DFT results

compound, case, theory, remark, result
5-layer stack of BN in Ab Bc Ab Ba Ab stacking, "sites lettered from the bottom, anions in capitals", rev-vdW-DF2, not checked against measurements, "interlayer gap d between layers 1 and 2 from the bottom, measured between facing atomic planes 3.272 angstrom; interlayer gap d between layers 2 and 3 from the bottom, measured between facing atomic planes 3.258 angstrom; interlayer gap d between layers 3 and 4 from the bottom, measured between facing atomic planes 3.271 angstrom; interlayer gap d between layers 4 and 5 from the bottom, measured between facing atomic planes 3.284 angstrom"
5-layer stack of WS2 in AbA CaC AbA BcB CbC stacking, "sites lettered from the bottom, anions in capitals", optB86b-vdW, not checked against measurements, "interlayer gap d between layers 1 and 2 from the bottom, measured between facing atomic planes 3.069 angstrom; interlayer gap d between layers 2 and 3 from the bottom, measured between facing atomic planes 3.067 angstrom; interlayer gap d between layers 3 and 4 from the bottom, measured between facing atomic planes 3.066 angstrom; interlayer gap d between layers 4 and 5 from the bottom, measured between facing atomic planes 3.076 angstrom"
6-layer stack of H-MoTe2 in AbA BcB CaC AbA BcB CaC stacking, "sites lettered from the bottom, anions in capitals", rev-vdW-DF2, not checked against measurements, "interlayer gap d between layers 1 and 2 from the bottom, measured between facing atomic planes 3.440 angstrom; interlayer gap d between layers 2 and 3 from the bottom, measured between facing atomic planes 3.443 angstrom; interlayer gap d between layers 3 and 4 from the bottom, measured between facing atomic planes 3.444 angstrom; interlayer gap d between layers 4 and 5 from the bottom, measured between facing atomic planes 3.443 angstrom; interlayer gap d between layers 5 and 6 from the bottom, measured between facing atomic planes 3.441 angstrom"
parallel-stacked 4-layer MoS2 with an AbA BcB AbA BcB sequence, "sites lettered from the bottom, anions in capitals", optB86b-vdW, not checked against measurements, "interlayer gap d between layers 1 and 2 from the bottom, measured between facing atomic planes 3.036 angstrom; interlayer gap d between layers 2 and 3 from the bottom, measured between facing atomic planes 3.035 angstrom; interlayer gap d between layers 3 and 4 from the bottom, measured between facing atomic planes 3.038 angstrom"
4L MoSe2 with the stacking sequence AbA/BcB/CaC/AcA, "sites lettered from the bottom, anions in capitals", rev-vdW-DF2, not checked against measurements, "interlayer gap d between layers 1 and 2 from the bottom, measured between facing atomic planes 3.153 angstrom; interlayer gap d between layers 2 and 3 from the bottom, measured between facing atomic planes 3.154 angstrom; interlayer gap d between layers 3 and 4 from the bottom, measured between facing atomic planes 3.161 angstrom"
5-layer stack of WSe2 in AbA BcB CaC AcA BaB stacking, "sites lettered from the bottom, anions in capitals", LDA, not checked against measurements, "interlayer gap d between layers 1 and 2 from the bottom, measured between facing atomic planes 3.079 angstrom; interlayer gap d between layers 2 and 3 from the bottom, measured between facing atomic planes 3.087 angstrom; interlayer gap d between layers 3 and 4 from the bottom, measured between facing atomic planes 3.070 angstrom; interlayer gap d between layers 4 and 5 from the bottom, measured between facing atomic planes 3.080 angstrom"
4-layer stack of InSe in AbbA CaaC BccB CbbC stacking, "sites lettered from the bottom, anions in capitals", r2SCAN+rVV10, -, "interlayer gap d between layers 1 and 2 from the bottom, measured between facing atomic planes 3.119 angstrom; interlayer gap d between layers 2 and 3 from the bottom, measured between facing atomic planes 3.112 angstrom; interlayer gap d between layers 3 and 4 from the bottom, measured between facing atomic planes 3.164 angstrom"
"a stack of α-In2Se3 (fourfold side down), α-In2Se3 (fourfold side down) and α-In2Se3 (fourfold side up) (bottom to top) in AbBcA CbBaC AcBbA stacking", "sites lettered from the bottom, anions in capitals", rev-vdW-DF2, "not checked against measurements; rough, as the gap is nearly or fully closed", "interlayer gap d between layers 1 and 2 from the bottom, measured between facing atomic planes 2.970 angstrom; interlayer gap d between layers 2 and 3 from the bottom, measured between facing atomic planes 3.004 angstrom"